α-cristobalite SiO2(101) surface with 4.9 single silanol groups per nm², those unreacted O-H bonds that were held in place (5 per cell) around the step O-H* + Ir(EtCp)(cod) → O-Ir(cod)* + EtCpH (cod = 1,5-cyclooctadiene), 1.6 nm² cell by finite-field PBEsol (remark: not checked against measurements; another conformer than in r2SCAN+rVV10; the product may have lower forms; each bond is taken as a local mode) → combined infrared band strength of their stretches following the step, for polarisation normal to the surface 25 km/mol
H/Ge(100)-(2×1) at 1 ML coverage (one H on each dimerized Ge), those unreacted Ge-H bonds that were held in place (5 per cell) around the step Ge-H* + MoO2Cl2 → Ge-MoO2Cl* + HCl, 1.3 nm² cell by finite-field PBEsol (remark: not checked against measurements; the product may have lower forms; each bond is taken as a local mode) → combined infrared band strength of their stretches following the step, for polarisation normal to the surface 58 km/mol